## TaNbRu₂Co₂Al₂ (space group P-4m2), periodic 2/2 multilayer
PBEsol results
atomic volume: 14 Å3/atom

## CoPt₃Al₂ (space group Cm)
EAM (force field) results
remark: doubtful: it relaxed to a cell whose proportions differ from the given one's by over 8%
bulk modulus: 207 GPa